Calculated properties

polar orthorhombic Hf₀.₅Zr₀.₅O₂ (space group Pca2_1) with 6.25% of the cations replaced by La and 3.12% of the anions replaced by H, cell and ions relaxed to zero stress, single Hf₁₅Zr₁₅La₂O₆₂H₂ SQS cell, single-domain state, 1 along the long axis, 3 along P measured from the fluorite phase
functional: PBEsol
remark: not checked against measurements
second-order elastic constant C44: 84 GPa
second-order elastic constant C55: 80 GPa
second-order elastic constant C66: 113 GPa

polar Pca2₁ phase of Hf₀.₅Zr₀.₅O₂ with 12.5 cat.% Ho and compensating vacancies on 3.12% of O sites, cell and ions relaxed to zero stress, single Hf₁₄Zr₁₄Ho₄O₆₂ SQS cell, single-domain state, 1 along the long axis, 3 along P measured from the fluorite phase
functional: LDA
remark: not checked against measurements
second-order elastic constant C44: 69 GPa
second-order elastic constant C55: 68 GPa
second-order elastic constant C66: 97 GPa

polar Pca2₁ phase of HfO₂ with 6.25 cat.% Ag and compensating vacancies on 4.69% of O sites, cell and ions relaxed to zero stress, single Hf₃₀Ag₂O₆₁ SQS cell, single-domain state, 1 along the long axis, 3 along P measured from the fluorite phase
functional: HSE06
remark: not checked against measurements
second-order elastic constant C44: 72 GPa
second-order elastic constant C55: 62 GPa
second-order elastic constant C66: 88 GPa

polar orthorhombic (Pca21) ZrO2 with Y on 6.25% of the cation sites and W on 3.12% of the cation sites, stress-free, one quasi-random Zr29Y2WO64 cell, single domain, axis 1 the long one and 3 along the polarization as counted from fluorite
functional: r2SCAN+rVV10
remark: not checked against measurements
second-order elastic constant C44: 85 GPa
second-order elastic constant C55: 84 GPa
second-order elastic constant C66: 120 GPa